Computed values

| compound | functional | remark | energy penalty for substitutional occupancy by Cl relative to its most stable state there [eV] | energy of substitutional Cl paired with an Cu-site vacancy, relative to the lowest-energy Cl state there [eV] | energy difference between the Cl interstitial or interstitialcy and the most stable state of Cl there [eV] |
|---|---|---|---|---|---|
| Cl diffusion along the Σ13 (510)[001] symmetric tilt grain boundary in fcc Cu | PBEsol | the same calculation in r2SCAN missed its lab check | 0.23 | 0.00 | 0.36 |